Task: estimate the WC result for BaFeO3 (space group Pm-3m) (+1.5% shear strain between [001] and [110]).
Answer: density of states within about 0.2 eV of the Fermi level 0.215 states/eV per atom, spin polarisation near the Fermi level -14.81 %, largest spin moment on one atom 2.918 μB, energy relative to the unstrained cell 1.046 meV/atom and shear stress 1.865 GPa

Q: What does GGA-PBE give for WMoGeSi3 (space group P4mm)?
A: The density of states within about 0.2 eV of the Fermi level is 0.118 states/eV per atom.

Q: What does LAK give for Se (space group C2/m) (remark: doubtful)?
A: The density of states within about 0.2 eV of the Fermi level is 0.116 states/eV per atom.

Q: What does r2SCAN+D3(BJ) give for YCl (space group R-3m) (remark: doubtful: the average over energy may be far from the value at the Fermi level itself, and can even change the other way)?
A: The density of states within about 0.2 eV of the Fermi level is 1.810 states/eV per atom.

Q: What does GGA-PBE give for BaSnSTe (space group Pmm2) (on the lattice of BaNiSTe)?
A: The density of states within about 0.2 eV of the Fermi level is 0.343 states/eV per atom.

Task: estimate the AM05 result for InYB2N4 (space group Pmm2).
Answer: density of states within about 0.2 eV of the Fermi level 0.050 states/eV per atom

Q: What does GGA-PBE give for W4TaN5 (space group I4/m) (at 3 GPa)?
A: The density of states within about 0.2 eV of the Fermi level is 0.405 states/eV per atom.

Task: estimate the MS2 result for TiIn (space group P4/mmm).
Answer: density of states within about 0.2 eV of the Fermi level 0.724 states/eV per atom and mean Fermi velocity 3.920 10⁵ m/s